{"compound": "zinc-blende ZnSe", "space_group": "F-43m", "system": "interstitial N", "method": "DFT-r2SCAN", "net atomic charge of N from Bader analysis, defect charge state +1 [e]": -1.00, "net atomic charge of N from Bader analysis, defect charge state 0 [e]": -1.04, "net atomic charge of N from Bader analysis, defect charge state -1 [e]": -1.28}
{"compound": "gas-phase reaction Ru(dmae)2 → Ru(dmae) + dmae", "system": "dmae: 2-dimethylaminoethoxo", "method": "PBE0-D3(BJ)", "remark": "a ground state's spin is unsure", "d(Ru-O) to the leaving ligand in the reactant [Å]": 1.970, "d(Ru-N) to the leaving ligand in the reactant [Å]": 2.128, "total Wiberg-Mayer bond order to the leaving ligand": 0.98, "QTAIM charge of the leaving ligand in the reactant [e]": -0.52, "ΔE_elec for dissociation into unrelaxed fragments [kJ/mol]": 540}
{"compound": "hydroxylated m-ZrO2(-111) with 4.5 bridging OH/nm²", "system": "reaction O-H* + HfCp2Cl2 → O-Hf(C5H5)Cl2* + CpH (HfCp2Cl2 = dichlorobis(cyclopentadienyl)hafnium), in-plane cell area 1.33 nm², pressure of the gas 10 Pa", "method": "transition-state theory on optB88-vdW//r2SCAN+rVV10", "remark": "r2SCAN+rVV10 missed its lab check on sticking probabilities; a higher saddle may lie on the way; a lower path may exist; includes a rearrangement of the surface; other bonds change too; with estimated vibrations", "log₁₀ of the net reaction rate per surface site (s⁻¹) at 150 °C, side reactions ignored": -0.8, "log₁₀ of the net reaction rate per surface site (s⁻¹) at 250 °C, side reactions ignored": 1.5, "log₁₀ of the net reaction rate per surface site (s⁻¹) at 350 °C, side reactions ignored": 1.4, "log₁₀ of the net reaction rate per surface site (s⁻¹) at 450 °C, side reactions ignored": 1.0}
{"compound": "the gas-phase dissociative electron attachment e⁻ + WOF4(AsH3) → WF4(AsH3)⁻ (as loosely held pieces) + O", "method": "PBE0-D3(BJ)//ωB97X-D3(BJ)", "remark": "not checked against measurements", "thermochemical threshold Eth(0 K) [eV]": 5.32}